Simulation summary

La2InCu (space group Fm-3m) was studied in BEEF-vdW, where its elastic constant C44 equals 17.82 GPa, its Poisson's ratio (Hill average) equals 0.361, its longitudinal speed of sound in a polycrystal equals 3.191 km/s, its transverse speed of sound in a polycrystal equals 1.488 km/s and its elastic Debye temperature equals 162.4 K.
CaHfV2O8 (space group I-4m2) was studied in PET-MAD-S 1.6 (machine-learned potential), where its elastic constant C44 equals 52.62 GPa, its Poisson's ratio (Hill average) equals 0.321, its longitudinal speed of sound in a polycrystal equals 6.808 km/s, its transverse speed of sound in a polycrystal equals 3.499 km/s and its elastic Debye temperature equals 503.4 K.
Within GGA-PBEsol, ZnIn2SnN4 (space group I-4) is found to have an elastic constant C44 of 87.95 GPa, a Poisson's ratio (Hill average) of 0.318, a longitudinal speed of sound in a polycrystal of 5.698 km/s, a transverse speed of sound in a polycrystal of 2.943 km/s and an elastic Debye temperature of 403.1 K.
Within GGA-PBEsol, FeGaSi (space group F-43m) is found to have an elastic constant C44 of 46.12 GPa, a Poisson's ratio (Hill average) of 0.375, a longitudinal speed of sound in a polycrystal of 5.865 km/s, a transverse speed of sound in a polycrystal of 2.624 km/s and an elastic Debye temperature of 368.2 K.
Within PET-MAD-S 1.6 (machine-learned potential), NbTi5C3N3 (space group P4mm) is found to have an elastic constant C44 of 144.9 GPa, a Poisson's ratio (Hill average) of 0.230, a longitudinal speed of sound in a polycrystal of 9.323 km/s, a transverse speed of sound in a polycrystal of 5.523 km/s and an elastic Debye temperature of 842.7 K.
SrPdCuZn (space group R3m) was studied in PET-OMAD-S (machine-learned potential), where its elastic constant C44 equals 12.70 GPa, its Poisson's ratio (Hill average) equals 0.308, its longitudinal speed of sound in a polycrystal equals 3.644 km/s, its transverse speed of sound in a polycrystal equals 1.919 km/s and its elastic Debye temperature equals 232.0 K.
Within PET-MAD-S 1.6 (machine-learned potential), CaLuSeS (space group R3m) is found to have an elastic constant C44 of 61.25 GPa, a Poisson's ratio (Hill average) of 0.257, a longitudinal speed of sound in a polycrystal of 4.679 km/s, a transverse speed of sound in a polycrystal of 2.676 km/s and an elastic Debye temperature of 314.1 K.
Within MACE-MPA-0 (machine-learned potential), Mg2TiGa (space group P4/mmm) is found to have an elastic constant C44 of 63.11 GPa, a Poisson's ratio (Hill average) of 0.223, a longitudinal speed of sound in a polycrystal of 5.756 km/s, a transverse speed of sound in a polycrystal of 3.436 km/s and an elastic Debye temperature of 431.6 K.
Within PET-OMat-S (machine-learned potential), Ti2ZrVGe2 (space group P-4m2) is found to have an elastic constant C44 of 59.63 GPa and a Poisson's ratio (Hill average) of 0.380.
TlSiS3 (space group P-31m) was studied in PET-OMat-S+D3(BJ) (machine-learned potential), where its elastic constant C44 equals 4.92 GPa and its Poisson's ratio (Hill average) equals 0.279.
ordered SrS0.75Se0.25 (space group Pm-3m) was studied in GGA-PBEsol, where its elastic constant C44 equals 24.85 GPa, its Poisson's ratio (Hill average) equals 0.233, its longitudinal speed of sound in a polycrystal equals 4.890 km/s, its transverse speed of sound in a polycrystal equals 2.884 km/s and its elastic Debye temperature equals 315.6 K.
Within DFT-LDA, Ca2AgInTe4 (space group I-42m) is found to have an elastic constant C44 of -3.04 GPa.